{"compound": "ZnIn₃AsSe₄", "space_group": "P1, no. 1", "system": "Hf replacing In (site 2 of 3), 1 in 12", "method": "r2SCAN+D3(BJ)-ATM", "remark": "doubtful: the moment doesn't fit the electron count, so bands are partly filled on this k-mesh", "total spin moment per cell [Bohr magnetons]": 0.889, "largest on-site spin moment [Bohr magnetons]": 0.326}
{"compound": "LaPt₂Ga", "space_group": "P6₃/mmc, no. 194", "method": "vdW-DF-C09", "N(E) within ~0.2 eV of EF [states/eV per atom]": 0.463}
{"compound": "MgGaAlO₄", "space_group": "Cm, no. 8", "system": "neutral Al monovacancy (6-fold site), 28-atom cell", "method": "DD-RSH-CAM", "remark": "doubtful", "computed max. energy gap near EF [eV]": 1.668}
{"compound": "Sc2Pt3Sn", "space_group": "P-3m1", "system": "(10-10) surface, 8.0 Å film", "method": "vdW-DF3-opt2", "vacuum work function [eV]": 4.24}
{"compound": "Ti₅AlSb₂", "space_group": "I4/mcm, no. 140", "method": "GGA-PBEsol", "N(E) within ~0.4 eV of EF [states/eV per atom]": 0.942, "arithmetic mean of the Voigt and Reuss shear moduli [GPa]": 69.14, "E_VRH [GPa]": 175.6, "elastic constant C11 [GPa]": 245.9, "elastic constant C12 [GPa]": 95.77, "elastic constant C13 [GPa]": 62.03}
{"compound": "Hf8Co4CuRh3", "space_group": "I4/mmm", "method": "GGA-PBEsol", "remark": "doubtful: the cells may be in different spin or electronic states, so their differences needn't come from the stated change", "N(E) within ~0.4 eV of EF [states/eV per atom]": 0.899}
{"compound": "Ni3Ag6InSb", "space_group": "Cm", "method": "PET-OMat-S (machine-learned potential)", "remark": "doubtful: the cell and its end members may not have kept one structure", "energy relative to the composition-weighted average of Ni₃Ag₆In₂ and Ni₃Ag₆Sb₂ in their C2/m forms [meV atom⁻¹]": -0.607}
{"compound": "Ta₆Al₇", "space_group": "R3̄m, no. 166", "method": "r²SCAN", "a [Å]": 5.114, "c-axis lattice parameter [Å]": 27.65, "density ρ [g/cm³]": 10.14, "average nearest-neighbor distance [Å]": 2.633, "average distance from Ta to its 8 nearest neighbors [Å]": 2.887}
{"compound": "TaMn4Cd", "space_group": "F-43m", "method": "GGA-PBEsol", "volume per atom [Å³ per atom]": 12.8}
{"compound": "GeSi₃", "space_group": "Pmmn, no. 59", "method": "SCAN", "computed minimum direct band gap [eV]": 0.914}
{"compound": "In₃Al₂N₃P₂(010)", "space_group": "Cm, no. 8", "system": "3.6 Å film", "method": "r²SCAN", "surface formation energy [J m⁻²]": 0.70}
{"compound": "SrSiO3", "space_group": "Pm-3m", "system": "Ca substituting for Sr, 1 in 8", "method": "optB88-vdW", "remark": "doubtful: it includes the strain energy of another functional's geometry", "energy of substitution [eV]": -0.37}